Calculated properties

Crystal & Symmetry & Theory & Unit-cell edge length a [angstrom] & Length of lattice vector c [angstrom] & Calculated density [g/cm³] & Mean nearest-neighbour (NN) spacing [angstrom] & Minimum distance from Na to its nearest neighbors [angstrom] & Maximum distance from Na to its first-shell neighbors [angstrom] \\
\hline
NaCaLuH$_{6}$ & P$\bar{6}$, #174 & r2SCAN & 5.748 & 3.382 & 4.187 & 2.182 & 2.224 & 2.224 \\